{"compound": "SnZrSr2O6", "space_group": "Fm-3m", "method": "LDA+U", "remark": "doubtful", "hole effective mass mh* harmonically averaged over directions [m₀]": 1.158}
{"compound": "C5H9NSe3S", "space_group": "P1", "method": "r2SCAN+D3(BJ)", "remark": "doubtful: two programs disagree under rVV10", "hole effective mass mh* harmonically averaged over directions [m₀]": 3.946}
{"compound": "MgCa4Te4S", "space_group": "Immm", "method": "PBEsol", "hole effective mass mh* harmonically averaged over directions [m₀]": 0.573}
{"compound": "C2H4N2S2", "space_group": "P2_1/c", "method": "HSE06+D3(BJ)", "remark": "doubtful", "hole effective mass mh* harmonically averaged over directions [m₀]": 1.564}
{"compound": "Sb2InSe4Cl", "space_group": "C2/m", "method": "PBEsol", "remark": "doubtful", "hole effective mass mh* harmonically averaged over directions [m₀]": 0.694}
{"compound": "Ga5P2AsSb2", "space_group": "I-4m2", "system": "-3% equibiaxial strain in (001)", "method": "PBEsol", "remark": "doubtful: the gap is so narrow that the bands may be inverted", "hole effective mass mh* harmonically averaged over directions [m₀]": 0.084}
{"compound": "CdN6", "space_group": "P2_1/c", "system": "lattice parameters set to ZnN6 values", "method": "rev-vdW-DF2", "remark": "doubtful", "hole effective mass mh* harmonically averaged over directions [m₀]": 3.932}
{"compound": "Ca2GeF8", "space_group": "C2/m", "method": "r2SCAN", "remark": "doubtful", "hole effective mass mh* harmonically averaged over directions [m₀]": 3.332}
{"compound": "MoBaO4", "space_group": "I4_1/amd", "method": "PBEsol", "remark": "doubtful", "hole effective mass mh* harmonically averaged over directions [m₀]": 2.537}
{"compound": "GaCuSr2O3S", "space_group": "P4/nmm", "system": "+3.6% shear deformation between [001] and [110]", "method": "PBEsol", "hole effective mass mh* harmonically averaged over directions [m₀]": 0.859, "strain energy per atom [meV atom⁻¹]": 3.459, "τ [GPa]": 2.141}
{"compound": "TlHgCsCl6", "space_group": "P312", "method": "AM05", "remark": "doubtful", "hole effective mass mh* harmonically averaged over directions [m₀]": 4.902}
{"compound": "Sn2PbSrK2O7", "space_group": "P3", "method": "r2SCAN", "remark": "doubtful", "hole effective mass mh* harmonically averaged over directions [m₀]": 5.738}
{"compound": "BiCuBaS3", "space_group": "P2_1/m", "system": "uniaxially strained by +1.5% along [010], zero transverse strain", "method": "r2SCAN", "remark": "doubtful", "hole effective mass mh* harmonically averaged over directions [m₀]": 1.740}
{"compound": "Al2Mg2S3Te2", "space_group": "P-3m1", "method": "BEEF-vdW", "hole effective mass mh* harmonically averaged over directions [m₀]": 0.435, "GH [GPa]": 13.68, "VRH-averaged elastic modulus E [GPa]": 34.23, "C11 [GPa]": 81.43, "C12 [GPa]": 26.08}
{"compound": "Au2SrGeS2Se2", "space_group": "P2_12_12", "system": "P21212 ordered phase, 54% dissimilar pairs", "method": "WC", "hole effective mass mh* harmonically averaged over directions [m₀]": 0.629}
{"compound": "C5H3Cl2HgI2P", "space_group": "C2/c", "method": "r2SCAN+D3(BJ)", "hole effective mass mh* harmonically averaged over directions [m₀]": 0.868}